{"compound": "scandium sulfide (Sc₂S₃)", "space_group": "R3̄", "method": "DFT-r2SCAN", "bulk-to-shear modulus ratio": 1.68, "longitudinal sound velocity [km/s]": 6.49, "transverse elastic wave velocity vt [km/s]": 3.74, "average speed of sound [km/s]": 4.15, "Debye temperature θD [K]": 443, "minimum lattice thermal conductivity κ_min [W m⁻¹ K⁻¹]": 1.0}
{"compound": "cesium strontium manganese chloride (CsSrMnCl₆)", "space_group": "C2", "method": "r²SCAN+U+rVV10", "E_form [eV/atom]": -1.97}
{"compound": "SrPtAg intermetallic", "space_group": "P2₁/c", "method": "DFT-r2SCAN", "E_form [eV/atom]": -0.57}
{"compound": "Zr₃SiO₈", "space_group": "I4̄2m", "method": "DFT-r2SCAN", "slope of Eg versus pressure [meV/GPa]": 8.6, "theoretical volumetric deformation potential of the energy gap [eV]": -1.96, "theoretical derivative of the smallest direct gap with respect to ln V [eV]": -3.82, "bulk modulus (K) [GPa]": 227}